Calculated properties

At the DFT-LDA level, a (110)-oriented film of CoFe (thickness t ≈ 12 Å) shows an a-axis length of 2.763 Å, a b-axis lattice constant of 3.907 Å, an average nearest-neighbor distance of 2.362 Å and a distance between the outermost atomic planes of 9.835 Å.